First-principles data

Compound & Symmetry & Functional & Result \\
\hline
calcium lanthanum germanide (CaLaGe) & No. 189 & r2SCAN & principal component of the electric field gradient at the calcium site 1.68 ×10²¹ V/m²; EFG asymmetry parameter η at the Ca site 0.29; Ca quadrupolar coupling magnitude 1.66 MHz; highest Ca NQR frequency 0.353 MHz; principal component of the electric field gradient at the lanthanum site 8.43 ×10²¹ V/m²; EFG asymmetry parameter η at the La site 0.08 \\
Cr2MoF8 & C2/m & r2SCAN+U & principal component of the electric field gradient at the chromium site -0.72 ×10²¹ V/m²; EFG asymmetry parameter η at the Cr site 0.36; Cr quadrupolar coupling magnitude 2.60 MHz; highest Cr NQR frequency 1.33 MHz; principal component of the electric field gradient at the molybdenum site 3.22 ×10²¹ V/m²; EFG asymmetry parameter η at the Mo site 0.66 \\